Calculated properties

crystal	case	method	remark	result
unsupported (001) nanosheet comprising 6 cationic layers of antipolar Pbca-HfO2	indexed on a 10.0 × 5.2 × 5.0 Å cell, at +3% biaxial strain, bare	r²SCAN+rVV10	not checked against measurements	avg. bond length (cation layer no. 1 from the surface, top/bottom avg.) 2.031 Å; avg. bond length (cation layer no. 2 from the surface, top/bottom avg.) 2.144 Å; avg. bond length (cation layer no. 3 from the surface, top/bottom avg.) 2.159 Å
unsupported (211) nanosheet comprising 5 cationic layers of antipolar Pbca-ZrO2	indexed on a 10.1 × 5.3 × 5.1 Å cell, in-plane lattice relaxed, with areas as cut, bare	r²SCAN+rVV10	not checked against measurements	avg. bond length (cation layer no. 1 from the surface, top/bottom avg.) 2.118 Å; avg. bond length (cation layer no. 2 from the surface, top/bottom avg.) 2.140 Å; avg. bond length (cation layer no. 3 from the surface, top/bottom avg.) 2.141 Å
a free-standing (-101) film of 3 cation layers cut from monoclinic (P21/c) Hf0.5Zr0.5O2	Hf and Zr in alternate planes, bare	r²SCAN+rVV10	not checked against measurements; the film left that phase as it relaxed, and what it became depends on the search	avg. bond length (cation layer no. 1 from the surface, top/bottom avg.) 2.070 Å; avg. bond length (cation layer no. 2 from the surface, top/bottom avg.) 2.128 Å